Calculated properties

Crystal  Case  Method  Remark  Minimum N–Si bond length [Å]  Longest N–Si bond [Å]  N–C bond length to the adsorbate [Å]
clean β-Si3N4(0001) surface  surface N atom (bonded to 2 Si, and to C of the adsorbate; 0.4 Å below the adsorbate-free surface's top heavy atom) beside intact adsorbed CO2, surface concentration Γ = 0.67 nm⁻²  r2SCAN+rVV10  the surface is metastable, as it has a lower form  1.73  1.76  1.33